- orthorhombic BaLaCuS3 [Pnma]: AMSET without the carriers' screening of phonons (r²SCAN's bands fitted to HSE06's, with spin-orbit coupling) POP share of the total electron scattering rate at 600 K (pure crystal) 99 %, thermoelectric power factor (PF) anisotropy ratio, best/worst axis, with electron doping optimised for the best axis (AMSET, T = 600 K) 2.1, (S²σ)_max along the best-performing axis (n-type, T = 600 K, AMSET) 5.0 μW/(cm K²), electron conductivity σ_n at 600 K (10¹⁹ electrons/cm³, AMSET) 11 S/cm, μ_n from AMSET at 600 K and 10¹⁹ electrons/cm³ 7 cm²/(V s)
- stannite Cu2CdSiTe4, temperature: 600, carriers: electrons, doping: 19: r²SCAN POP share of the total electron scattering rate at 600 K (pure crystal) 84 %, 1/τ_POP (electrons, pure crystal, 600 K) 31.1 per ps, electron conductivity σ_n at 600 K (10¹⁹ electrons/cm³, AMSET) 228 S/cm, electron deformation potential 5.0 eV, ε_∞ (AMSET input) 10.8, static dielectric constant used in AMSET 12.7
- half-Heusler YNiSb: AMSET without the carriers' screening of phonons (r²SCAN's bands fitted to HSE06's, with spin-orbit coupling) POP share of the total electron scattering rate at 600 K (pure crystal) 92 %, thermoelectric power factor (PF) anisotropy ratio, best/worst axis, with electron doping optimised for the best axis (AMSET, T = 600 K) 1.0, (S²σ)_max along the best-performing axis (n-type, T = 600 K, AMSET) 131.1 μW/(cm K²), electron conductivity σ_n at 600 K (10¹⁹ electrons/cm³, AMSET) 143 S/cm, μ_n from AMSET at 600 K and 10¹⁹ electrons/cm³ 84 cm²/(V s)
- monoclinic RbCuHfSe3 [P21/m]: AMSET without the carriers' screening of phonons (r²SCAN's bands fitted to HSE06's, with spin-orbit coupling) POP share of the total electron scattering rate at 600 K (pure crystal) 98 %, thermoelectric power factor (PF) anisotropy ratio, best/worst axis, with electron doping optimised for the best axis (AMSET, T = 600 K) 366.8, (S²σ)_max along the best-performing axis (n-type, T = 600 K, AMSET) 14.6 μW/(cm K²), electron conductivity σ_n at 600 K (10¹⁹ electrons/cm³, AMSET) 9 S/cm, μ_n from AMSET at 600 K and 10¹⁹ electrons/cm³ 6 cm²/(V s)
- monoclinic AgGaGe2Se6 [Cc]: AMSET without the carriers' screening of phonons (r²SCAN's bands fitted to HSE06's, with spin-orbit coupling) POP share of the total electron scattering rate at 600 K (pure crystal) 93 %, thermoelectric power factor (PF) anisotropy ratio, best/worst axis, with electron doping optimised for the best axis (AMSET, T = 600 K) 2.1, (S²σ)_max along the best-performing axis (n-type, T = 600 K, AMSET) 8.9 μW/(cm K²), electron conductivity σ_n at 600 K (10¹⁹ electrons/cm³, AMSET) 9 S/cm, μ_n from AMSET at 600 K and 10¹⁹ electrons/cm³ 6 cm²/(V s)
- chalcopyrite magnesium silicon arsenide: AMSET without the carriers' screening of phonons (r²SCAN's bands fitted to HSE06's, with spin-orbit coupling) POP share of the total electron scattering rate at 600 K (pure crystal) 94 %, thermoelectric power factor (PF) anisotropy ratio, best/worst axis, with electron doping optimised for the best axis (AMSET, T = 600 K) 1.6, (S²σ)_max along the best-performing axis (n-type, T = 600 K, AMSET) 30.8 μW/(cm K²), electron conductivity σ_n at 600 K (10¹⁹ electrons/cm³, AMSET) 123 S/cm, μ_n from AMSET at 600 K and 10¹⁹ electrons/cm³ 77 cm²/(V s)
- RbIn5S8 [C2/m]: AMSET without the carriers' screening of phonons (r²SCAN's bands fitted to HSE06's, with spin-orbit coupling) POP share of the total electron scattering rate at 600 K (pure crystal) 98 %, thermoelectric power factor (PF) anisotropy ratio, best/worst axis, with electron doping optimised for the best axis (AMSET, T = 600 K) 4.9, (S²σ)_max along the best-performing axis (n-type, T = 600 K, AMSET) 4.1 μW/(cm K²), electron conductivity σ_n at 600 K (10¹⁹ electrons/cm³, AMSET) 47 S/cm, μ_n from AMSET at 600 K and 10¹⁹ electrons/cm³ 29 cm²/(V s)
- Ca2ZnP2 [Cmc21]: AMSET without the carriers' screening of phonons (r²SCAN's bands fitted to HSE06's, with spin-orbit coupling) POP share of the total electron scattering rate at 600 K (pure crystal) 93 %, thermoelectric power factor (PF) anisotropy ratio, best/worst axis, with electron doping optimised for the best axis (AMSET, T = 600 K) 8.1, (S²σ)_max along the best-performing axis (n-type, T = 600 K, AMSET) 16.5 μW/(cm K²), electron conductivity σ_n at 600 K (10¹⁹ electrons/cm³, AMSET) 52 S/cm, μ_n from AMSET at 600 K and 10¹⁹ electrons/cm³ 33 cm²/(V s)
- chalcopyrite lithium indium ditelluride: AMSET without the carriers' screening of phonons (r²SCAN's bands fitted to HSE06's, with spin-orbit coupling) POP share of the total electron scattering rate at 600 K (pure crystal) 95 %, thermoelectric power factor (PF) anisotropy ratio, best/worst axis, with electron doping optimised for the best axis (AMSET, T = 600 K) 6.6, (S²σ)_max along the best-performing axis (n-type, T = 600 K, AMSET) 8.8 μW/(cm K²), electron conductivity σ_n at 600 K (10¹⁹ electrons/cm³, AMSET) 43 S/cm, μ_n from AMSET at 600 K and 10¹⁹ electrons/cm³ 27 cm²/(V s)
- orthorhombic Cd2ZnSe2S [Cmc21]: AMSET without the carriers' screening of phonons (r²SCAN's bands fitted to HSE06's, with spin-orbit coupling) POP share of the total electron scattering rate at 600 K (pure crystal) 96 %, thermoelectric power factor (PF) anisotropy ratio, best/worst axis, with electron doping optimised for the best axis (AMSET, T = 600 K) 1.1, (S²σ)_max along the best-performing axis (n-type, T = 600 K, AMSET) 3.9 μW/(cm K²), electron conductivity σ_n at 600 K (10¹⁹ electrons/cm³, AMSET) 145 S/cm, μ_n from AMSET at 600 K and 10¹⁹ electrons/cm³ 90 cm²/(V s)
- Al2AsP [R3m]: AMSET without the carriers' screening of phonons (r²SCAN's bands fitted to HSE06's, with spin-orbit coupling) POP share of the total electron scattering rate at 600 K (pure crystal) 91 %, thermoelectric power factor (PF) anisotropy ratio, best/worst axis, with electron doping optimised for the best axis (AMSET, T = 600 K) 1.0, (S²σ)_max along the best-performing axis (n-type, T = 600 K, AMSET) 25.0 μW/(cm K²), electron conductivity σ_n at 600 K (10¹⁹ electrons/cm³, AMSET) 118 S/cm, μ_n from AMSET at 600 K and 10¹⁹ electrons/cm³ 74 cm²/(V s)
- Mg2CdZn2S5 [I-4m2]: AMSET without the carriers' screening of phonons (r²SCAN's bands fitted to HSE06's, with spin-orbit coupling) POP share of the total electron scattering rate at 600 K (pure crystal) 95 %, thermoelectric power factor (PF) anisotropy ratio, best/worst axis, with electron doping optimised for the best axis (AMSET, T = 600 K) 1.1, (S²σ)_max along the best-performing axis (n-type, T = 600 K, AMSET) 3.0 μW/(cm K²), electron conductivity σ_n at 600 K (10¹⁹ electrons/cm³, AMSET) 63 S/cm, μ_n from AMSET at 600 K and 10¹⁹ electrons/cm³ 40 cm²/(V s)